DFT results

TiTa in P4/mmm, #123 / LDA / heat of formation 0.12 eV/atom
TiTaNb2N4 in P4/mmm, #123 / PBEsol / heat of formation -1.34 eV/atom
CSi5 in P3m1, #156 / r2SCAN / heat of formation 0.26 eV/atom
Ga3P2As in P3m1, #156 / r2SCAN (remark: doubtful: it includes the strain energy of another functional's geometry) / heat of formation -0.48 eV/atom
Co4ZnGe3 in R3, #146 / PBEsol / heat of formation -0.21 eV/atom
AlB6Sb7 in Fmm2 / PBE+D3(BJ) / heat of formation 0.87 eV/atom
CSi5N8 in F-43m, #216 / PET-OMAD-S (machine-learned potential) / heat of formation -0.73 eV/atom
Ho4GdGa9Al6 in R-3m, #166 / PBE+U / heat of formation -0.48 eV/atom